DFT results

H_i in low-density a-InGaZnO<sub>4</sub> (ρ = 5.53 g/cm³), charge state +1, present as –OH, cation shell of O: Zn (1.96 Å), Ga (2.10 Å), Zn (2.39 Å), second O neighbor of H at 2.21 Å by r²SCAN (remark: a learned potential made the glass; this method's wavenumbers just missed their lab check) => harmonic wavenumber of the O–H stretching mode 3607 cm^-1, O–H bond length 0.972 Å, H Bader charge 0.58 e